Crystal; System; Method; Result
otherwise clean Si(001)-2×1 under −1.5% in-plane strain; reaction H* + H* → H2(g) (recombinative desorption) at neighbouring atoms of two dimers in one row (Si-H and Si-H), 2.29 nm² cell; r2SCAN+rVV10; ZPE correction to Ea -0.11 eV
α-cristobalite SiO2(101) with 4.9 Si-H per nm²; etch step (*O)3SiH + HF(g) → (*O)2SiHF + *OH (HF breaking the Si-O back bond), 1.63 nm² cell; r2SCAN+rVV10; "ZPE correction to the activation energy from the adsorbed state -0.05 eV; change in zero-point energy from the separated reactants to the transition state 0.01 eV; zero-point energy correction to the adsorption energy prior to reaction 0.07 eV; ZPE correction to ΔE_rxn (product relative to separated reactants) 0.10 eV"